Simulation summary

* TiN (4 nm) with Zr + Cl at the Σ5(210) GBs: PBE with saddles log₁₀(t_f/h) 10.9, E_sol(Cu) 1.34 eV, Cu migration barrier 1.12 eV, grain boundary energy per unit area 0.034 J m⁻²